{"formula": "Na2CaGeO4", "sg": "Pmn21", "case": "(110) surface", "xc": "r2SCAN", "surface energy γ [J m⁻²]": 0.65}
{"formula": "Ni2Zr3Si3 (11-21)", "sg": "P-62m, No. 189", "case": "NSP calculation", "xc": "r2SCAN", "surface energy γ [J m⁻²]": 1.68}
{"formula": "Sn13Ca6Te20 (100)", "sg": "P4/mmm, No. 123", "xc": "r2SCAN+rVV10", "surface energy γ [J m⁻²]": 0.37}
{"formula": "MoBiSrLiO6 (100)", "sg": "Pna21, No. 33", "xc": "r2SCAN", "surface energy γ [J m⁻²]": 0.37}
{"formula": "Hf30AuC15PBr29 (110)", "sg": "Cm, No. 8", "xc": "r2SCAN", "surface energy γ [J m⁻²]": 0.92}
{"formula": "Y4Ag2Sb", "sg": "I-42d", "case": "(310) surface", "xc": "r2SCAN+rVV10", "surface energy γ [J m⁻²]": 1.17}
{"formula": "Re2VTi3O (111)", "sg": "Fd-3m, No. 227", "xc": "r2SCAN", "surface energy γ [J m⁻²]": 2.46}
{"formula": "MoCd8Hg2CuTe8Se4 (101)", "sg": "Cm, No. 8", "xc": "r2SCAN+rVV10", "remark": "may be polar", "surface energy γ [J m⁻²]": 0.44}
{"formula": "InCuBaS3 (010)", "sg": "Cm, No. 8", "xc": "r2SCAN+rVV10", "surface energy γ [J m⁻²]": 0.63}
{"formula": "Sr3Sn4Se", "sg": "I4/mcm", "case": "(001) surface", "xc": "r2SCAN+rVV10", "surface energy γ [J m⁻²]": 0.72}
{"formula": "AlGa2Ni3 (10-6)", "sg": "P1, No. 1", "case": "NSP calculation", "xc": "r2SCAN", "surface energy γ [J m⁻²]": 1.79}
{"formula": "HfGe (100)", "sg": "Fm-3m, No. 225", "xc": "r2SCAN", "surface energy γ [J m⁻²]": 1.00}
{"formula": "K2Ag(HF2)I2", "sg": "C2221", "case": "(130) surface", "xc": "r2SCAN+rVV10", "surface energy γ [J m⁻²]": 0.27}
{"formula": "Mg10Sb2Te7 (10-14)", "sg": "R-3m, No. 166", "xc": "r2SCAN+rVV10", "surface energy γ [J m⁻²]": 0.62}
{"formula": "AgLiF4 (101)", "sg": "C2/c, No. 15", "xc": "r2SCAN+rVV10", "surface energy γ [J m⁻²]": 0.53}
{"formula": "ZnGa2SnN4", "sg": "Pmn21", "case": "(001) surface", "xc": "r2SCAN+rVV10", "remark": "may be polar", "surface energy γ [J m⁻²]": 2.11}
{"formula": "Mg5Bi2Te2", "sg": "P42/nmc", "case": "(101) surface", "xc": "r2SCAN+rVV10", "remark": "may be polar", "surface energy γ [J m⁻²]": 0.52}
{"formula": "In2SiF6 (551)", "sg": "Fm-3m, No. 225", "xc": "r2SCAN+rVV10", "surface energy γ [J m⁻²]": 0.19}
{"formula": "Sc2Ca7O10 (120)", "sg": "P-1, No. 2", "xc": "r2SCAN", "surface energy γ [J m⁻²]": 0.80}
{"formula": "BiAc3S3 (02-21)", "sg": "R3c, No. 161", "xc": "r2SCAN+rVV10", "surface energy γ [J m⁻²]": 0.78}
{"formula": "3R-NbS2 (0001)", "xc": "r2SCAN+rVV10", "surface energy γ [J m⁻²]": 0.19}
{"formula": "Al2Ni9O12 (011)", "sg": "C2/m, No. 12", "xc": "r2SCAN+U", "surface energy γ [J m⁻²]": 1.66}
{"formula": "HgCd3S4", "sg": "P-43m", "case": "(210) surface", "xc": "r2SCAN+rVV10", "surface energy γ [J m⁻²]": 0.58}
{"formula": "RuTeS (010)", "sg": "Pbca, No. 61", "xc": "r2SCAN", "surface energy γ [J m⁻²]": 0.89}
{"formula": "Ga2Ir5Ba2 (10-14)", "sg": "R-3m, No. 166", "xc": "r2SCAN", "surface energy γ [J m⁻²]": 1.17}
{"formula": "AgCaAsO4 (001)", "sg": "Pnma, No. 62", "xc": "r2SCAN", "surface energy γ [J m⁻²]": 0.63}
{"formula": "NiCdSi2O6 (010)", "sg": "C2/c, No. 15", "xc": "r2SCAN+U", "surface energy γ [J m⁻²]": 0.92}
{"formula": "Al2Se3", "sg": "Imm2", "case": "(130) surface", "xc": "r2SCAN", "surface energy γ [J m⁻²]": 0.40}
{"formula": "Na8GaAl4HSi6BO26F", "sg": "P1", "case": "(010) surface", "xc": "r2SCAN", "remark": "may be polar", "surface energy γ [J m⁻²]": 1.33}
{"formula": "TaTi3O3N (001)", "sg": "Pmm2, No. 25", "xc": "r2SCAN", "surface energy γ [J m⁻²]": 1.95}
{"formula": "RhPt2O6 (101)", "sg": "P42/mnm, No. 136", "xc": "r2SCAN", "surface energy γ [J m⁻²]": 1.91}
{"formula": "Cu2Pd2Lu5 (001)", "sg": "I4/mmm, No. 139", "xc": "r2SCAN", "surface energy γ [J m⁻²]": 1.00}